Calculated properties

Crystal & System & Theory & Remark & Result \\
\hline
initially bare ZrO2(-111) (monoclinic phase) + 5.3 HBr/nm² adsorbed & removal of one surface atom as H2O(g), 1.33 nm^2 surface supercell & r2SCAN+rVV10 & not checked against measurements; a rebuilt layer, which a real surface needn't reach; an upper bound & removal energy (at the easiest site found, with any ligands taken from the surface) 1.44 eV \\
cation-deficient wurtzite GaN with 4.17% of cation sites vacant to compensate Ti on 12.5% of cation sites & cell and ions relaxed to zero stress, one Ga40Ti6N48 SQS cell, single ferroelectric domain & r2SCAN+rVV10 & this method missed its lab check & piezoelectric constant d33 4.1 pm/V; piezoelectric constant d31 -1.7 pm/V; piezoelectric constant d15 -3.0 pm/V; piezoelectric constant d33,f of a clamped film (along c) 3.07 pm/V \\